Simulation summary

At the PBEsol ΔSCF on r2SCAN+rVV10 geometries level, an F atom (bonded to Ir of the surface) of reacted SF4 (split into F3S (on Ir) and F (on Ir)) on clean (111) surface of iridium (coverage 0.98 per nm²) (remark: not checked against measurements; other products may be lower) shows a F 1s XPS chemical shift (work function of the adsorbate-free surface added) from the average of the chemically distinct F atoms bonded to S in gas-phase SF4 of -6.35 eV.